crystal & system & theory & remark & result \\
\hline
an O vacancy with added N near the interface of amorphous HfO2 on amorphous In3GaZn2O8 & 6.4 Å into the amorphous In3GaZn2O8 from interface 1 & HSE & one site in one model; a lower structure may be missing; the defect moves or rebonds away from this site; includes a wider rearrangement of the stack; its depth differs with its charge; not checked against measurements & energy gain on capture of a free N atom (positive if bound), Fermi level at the a-In$_3$GaZn$_2$O$_8$ valence band maximum 5.39 eV; E$_{bind}$ of N (isolated-atom reference, positive = stable against loss of the atom), E$_F$ at mid-gap of amorphous In$_3$GaZn$_2$O$_8$ 2.06 eV \\
O vacancy with added N near the amorphous SiO$_2$/amorphous InGaZnO$_4$ interface & 5.6 Å into the amorphous SiO2 from interface 1 & HISS & one site in one model; not checked against measurements & energy gain on capture of a free N atom (positive if bound) without change of the charge state +1 2.02 eV; energy gain on capture of a free N atom (positive if bound) without change of the charge state 0 5.18 eV \\
an O vacancy with added N near the interface of amorphous HfO2 on amorphous InGaZn4O7 & 2.7 Å into the amorphous InGaZn4O7 from interface 1 & HISS & one site in one model; includes a wider rearrangement of the stack; a lower state of another sort isn't counted; a lower structure may be missing; the passivant doesn't stay bonded at the defect; an unsure charge correction; its depth differs with its charge; not checked against measurements & energy gain on capture of a free N atom (positive if bound), Fermi level at the a-InGaZn$_4$O$_7$ valence band maximum 10.48 eV; E$_{bind}$ of N (isolated-atom reference, positive = stable against loss of the atom), E$_F$ at mid-gap of amorphous InGaZn$_4$O$_7$ 5.38 eV \\
O vacancy with added N near the amorphous ZrO$_2$/amorphous Al$_2$O$_3$ interface & 0.1 Å into the amorphous Al2O3 from interface 1 & r²SCAN & one site in one model; the defect moves or rebonds away from this site; includes a wider rearrangement of the stack; not checked against measurements & N binding energy with E$_F$ at the conduction band edge of a-ZrO$_2$ (free-atom reference, positive = bound) 8.47 eV \\